DFT results

r²SCAN+SOC predicts that intermetallic AgIn (C2/m, no. 12) has an electronic DOS in a window of about ±0.2 eV centered on the Fermi energy of 0.295 states/eV per atom and a ⟨vF⟩ of 12.42 10⁵ m/s.